| compound | symmetry | system | functional | remark | result |
|---|---|---|---|---|---|
| otherwise clean GaSb(110) | - | reaction PHC(CH3)3* → PH* + H* + CH2C(CH3)2(g) (β-hydride elimination; the group's β H atom goes to a surface Sb atom that is three or more bonds from its site) at two bonded surface atoms (Ga-PHC(CH3)3 and Sb-H), 1.58 nm² cell | RPBE//r2SCAN+rVV10 | not checked against measurements | E_rxn to fully separated products 2.22 eV; energy of reaction to the adsorbed products (desorption not included) 2.44 eV; desorption energy of the gaseous product -0.22 eV |
| HfSiO4 (hafnium orthosilicate) | I41/amd, #141 | Ti-on-Hf substitution (TiHf), charge +1, spin 1/2, about C1 symmetry, nucleus: O with 1 Si at 1.65 Å, 1 Ti at 2.08 Å and 1 Hf at 2.32 Å, 2.63 Å from the atom with the most spin | HSE06 hybrid DFT | - | a_iso(¹⁷O) -8.79 MHz; ¹⁷O anisotropic hfi parameter (A∥ − a)/2 -4.18 MHz; ¹⁷O NQCC 4.14 MHz; EFG asymmetry parameter η 0.65; integrated spin magnetization in the atom's Voronoi volume 0.023 electrons; s contribution to the site's PAW-sphere spin magnetisation 0.001 electrons |